When brookite (TiO2) is calculated with rev-vdW-DF2, the energy difference E(P42/mnm) − E(this phase) is 0.009 eV per atom, the energy difference E(I41/amd) − E(this phase) is 0.000 eV per atom and the energy difference E(Pbcn) − E(this phase) is 0.000 eV per atom.
When CaCl2-type PtO2 is calculated with rev-vdW-DF2, the energy difference E(P42/mnm) − E(this phase) is 0.046 eV per atom.